Simulation summary

Compound & Space group & System & Functional & Remark & Result \\
\hline
AlH(N(CH3)3) adsorbate on Ni(111) & - & - & rev-vdW-DF2 & this method missed its lab check; some starts fell apart, so it may be short-lived & formation energy w.r.t. Al(s) + CH4(g) + NH3(g) + H2(g) 0.29 eV \\
amorphous HfO2 with 6.7 OH/nm² & - & reaction O-H* + HfCp2Cl2 → O-Hf(C5H5)Cl2* + CpH (HfCp2Cl2 = dichlorobis(cyclopentadienyl)hafnium) at a full inhibitor layer of (dimethylamino)trimethylsilane (bound by SiMe3(NMe2) + H* → SiC3H9* + C2H7N; 2.5 per nm²), supercell area 1.19 nm², p_gas = 10 Pa & transition-state theory on ωB97M-V//r²SCAN+rVV10 & not checked against measurements; from a constrained structure, not a true saddle; one patch of a glass that a learned potential made; with estimated vibrations & log10[k(250 °C)/s⁻¹] for the adsorbed precursor state reacting -15.6 \\
F-terminated Si(100)-(2×1) (one F per dimer atom) & - & Cl atom (bonded to Si of the surface) of reacted ZrCl4 (split into Cl3FZr (with F from the slab, on F) and Cl (on Si)), areal coverage of 0.85 per square nanometer & r²SCAN ΔSCF on r²SCAN+rVV10 geometries & not checked against measurements; other products may be lower & Cl 2p3/2 BE shift (reference: Cl attached to Zr in ZrCl4 vapor) -0.91 eV; initial-state term of ΔEB(Cl 2p3/2) relative to Cl attached to Zr in ZrCl4 gas 0.74 eV; Cl 2p3/2 final-state shift (screening part only) vs. Zr-bonded Cl in ZrCl4(g) -1.65 eV \\
a-Si3N4 with 4.3 NH2/nm² and 4.3 NH/nm² & - & reaction [C6H5S]* + HfCl4 → Cl* + [C6H5S]HfCl3 at a full inhibitor layer of benzenethiol (bound by PhSH + NH2* → C6H5S* + NH3; 3.4 per nm²), supercell area 1.16 nm², p_gas = 10 Pa & transition-state theory on optB88-vdW//r²SCAN+rVV10 & not checked against measurements; its edge-sharing tetrahedra may be unusually reactive; one patch of a glass that a learned potential made; the slab has a lower form; with estimated vibrations & log10[k(250 °C)/s⁻¹] for the adsorbed precursor state reacting -8.6 \\
BN & No. 186 & (0001) I3 (T2) stacking fault, spacing between periodic images d = 50 Å & HSE06 on r²SCAN geometries & - & calculated band gap of the perfect crystal 6.521 eV \\
process IrHCl(g) + e⁻ → IrCl(g) + H⁺(g) + 2e⁻ & - & - & r²SCAN-D4//ωB97X-D3(BJ) & not checked against measurements & thermodynamic energy threshold E_thr at 0 K 16.50 eV \\
corundum (Al2O3) & - & V_Al, charge 0, spin 3/2, about C3 symmetry, nucleus: Al with 6 O at 1.82 to 1.98 Å, 1.93 Å from the atom with the most spin, mean of 3 alike & DD-PBE0 on HSE06 geometries & the ground state is unsure & aluminum-27 nuclear quadrupole coupling eQV_zz/h 3.15 MHz; net spin within the atom's Voronoi cell -0.007 electrons \\
the reaction CH3C* → CH3* + C* on Rh(111) & - & - & r²SCAN+rVV10//rev-vdW-DF2 & the same calculation in rev-vdW-DF2 missed its lab check; the slab's lower magnetic state isn't used & ETS − EIS, with the adsorbed reactant as initial state 1.66 eV \\